DFT results

Ga<sub>3</sub>TeSe<sub>2</sub>, nanosheet by HSE06 (remark: doubtful: the run may have ended in a false, metastable or unconverged electronic or spin state) -> VBM depth below vacuum 6.06 eV
CaCdF4 (Pmmn), (100) surface, 3.9 Å film by PBE+D3 -> VBM depth below vacuum 7.45 eV
In2Ga2AlAs5 (Cm), (010) surface, 6.1 Å film by HSE06@PBE -> VBM depth below vacuum 5.39 eV
InAlSb<sub>2</sub> (#160), (11-20) surface, thickness t = 6.7 Å by PBE -> VBM depth below vacuum 4.61 eV
chalcopyrite copper gallium disulfide, (110) surface, thickness t = 9.4 Å by r2SCAN -> VBM depth below vacuum 5.50 eV
CuPt-ordered GaAlAs<sub>2</sub>, (11-20) surface, thickness t = 6.1 Å by HSE06@PBE -> VBM depth below vacuum 5.59 eV
Li<sub>4</sub>OI<sub>2</sub>, nanosheet by HSE06 -> VBM depth below vacuum 6.66 eV
MgZnSe<sub>2</sub> (#160), (11-20) surface, thickness t = 10.2 Å by PBEsol -> VBM depth below vacuum 5.89 eV
stannic oxide (#164), nanosheet, 3 layers thick by HSE06@PBE -> VBM depth below vacuum 9.58 eV; vs expt.: SnO2 (P42/mnm): ionisation energy 8.6 eV
lanthanum yttriate (#164), (11-20) surface, thickness t = 5.6 Å by HSE06 (remark: doubtful: the cell's symmetry or starting geometry may have kept it from a lower structure) -> VBM depth below vacuum 4.58 eV
InGaPAs (#6), (010) surface, thickness t = 14.2 Å by HSE06@PBE -> VBM depth below vacuum 5.41 eV
In<sub>3</sub>GaSe<sub>3</sub>S (#6), nanosheet, 2 layers thick by PBE+D3 (remark: doubtful) -> VBM depth below vacuum 5.72 eV
Sn<sub>3</sub>S<sub>3</sub>TeSe<sub>2</sub>, nanosheet by PBEsol (remark: doubtful) -> VBM depth below vacuum 6.05 eV
Ga<sub>3</sub>PAs<sub>2</sub> (#44), (100) surface, thickness t = 8.0 Å by PBE+D3 -> VBM depth below vacuum 5.11 eV
MgZnO<sub>2</sub> (#156), (11-20) surface, thickness t = 9.9 Å by PBEsol+D3 -> VBM depth below vacuum 5.52 eV
NaAlSi (#129), (100) surface, thickness t = 4.1 Å by AM05 -> VBM depth below vacuum 2.88 eV
InGaS<sub>2</sub> (#164), nanosheet, 2 layers thick by PBEsol+D3(BJ) -> VBM depth below vacuum 5.81 eV
potassium hydride (#225), (001) surface, thickness t = 5.6 Å by r2SCAN+D3(BJ) -> VBM depth below vacuum 3.99 eV
In<sub>2</sub>GaAsP<sub>2</sub> (#9), (010) surface, thickness t = 6.2 Å by LDA -> VBM depth below vacuum 5.34 eV
LiCo2GaO4 (C2/m), (010) surface, 4.2 Å film by PBE+U -> VBM depth below vacuum 3.76 eV
gallium monosulfide (#166), nanosheet, 3 layers thick by PBE+D3(BJ) -> VBM depth below vacuum 5.79 eV; vs expt.: GaS (P63/mmc): ionisation energy 6.5 eV
La<sub>2</sub>ScInO<sub>6</sub> (#14), (010) surface, thickness t = 5.9 Å by r2SCAN+rVV10 -> VBM depth below vacuum 5.59 eV
InAlPAs (#9), (010) surface, thickness t = 12.2 Å by RPBE -> VBM depth below vacuum 5.22 eV
Ti2S3Se (Cm), sheet, 3 layers by PBE+D3(BJ) (remark: doubtful) -> VBM depth below vacuum 6.01 eV